[r2SCAN+rVV10] monoclinic silicon monoarsenide: density = 3.74 g/cm³, energy above competing phases = -35 meV/atom, cohesive energy = 4.05 eV/atom; vs expt.: density = 3.76 g/cm³
[r2SCAN+rVV10] Nb2TiTe (P4/nmm): density = 7.37 g/cm³, energy above competing phases = 67 meV/atom, cohesive energy = 5.58 eV/atom, states at Fermi level = 0.73 per eV per atom